Simulation summary

- unimolecular decomposition of CF2Br2(g) to CF2Br(g) and Br(g): ωB97M-V//ωB97X-D3(BJ) (remark: not checked against measurements) dissociation energy at 0 K 2.71 eV
- the gas-phase dissociation NHBr → NBr + H: ωB97M-V//ωB97X-D3(BJ) (remark: not checked against measurements) dissociation energy at 0 K 3.43 eV
- gas-phase dissociation RuCp(CO) → RuCp + CO: B2GP-PLYP-D3(BJ)//ωB97X-D3(BJ) (remark: not checked against measurements) dissociation energy at 0 K 2.48 eV
- unimolecular decomposition of SnOF(g) to SnO(g) and F(g): B2GP-PLYP-D3(BJ)//ωB97X-D3(BJ) (remark: not checked against measurements) dissociation energy at 0 K 2.75 eV
- the gas-phase dissociation WOCl4(NCMe) → WOCl3(NCMe) + Cl, NCMe: acetonitrile: PBE0-D3(BJ)//ωB97X-D3(BJ) (remark: not checked against measurements) dissociation energy at 0 K 2.52 eV
- the gas-phase dissociation C2HF5 → CF3CHF + F, parent molecule: pentafluoroethane: PBE0-D3(BJ)//ωB97X-D3(BJ) (remark: not checked against measurements) dissociation energy at 0 K 4.88 eV
- the gas-phase dissociation RuH2Cl2 → RuH2Cl + Cl: CCSD(T)//ωB97X-D3(BJ) (remark: not checked against measurements; a species has a lower, rearranged form) dissociation energy at 0 K 3.78 eV
- gas-phase dissociation SnH3(NHMe) → SnH3 + NHMe: PBE0-D3(BJ)//ωB97X-D3(BJ) (remark: not checked against measurements) dissociation energy at 0 K 2.67 eV
- unimolecular decomposition of MoOClBr(g) to MoClBr(g) and O(g): r2SCAN-D4//ωB97X-D3(BJ) (remark: not checked against measurements) dissociation energy at 0 K 6.76 eV
- gas-phase dissociation SeH(NMe2) → SeH + NMe2: r2SCAN-D4//ωB97X-D3(BJ) (remark: not checked against measurements) dissociation energy at 0 K 1.82 eV
- gas-phase AlH(OH)2 fragmentation yielding AlH(OH) and OH: CCSD(T)//ωB97X-D3(BJ) (remark: not checked against measurements) dissociation energy at 0 K 5.58 eV
- gas-phase CrO2Cl(NH2) fragmentation yielding CrO2Cl and NH2: r2SCAN-D4//ωB97X-D3(BJ) (remark: not checked against measurements; the double hybrid and the other functionals disagree) dissociation energy at 0 K 3.16 eV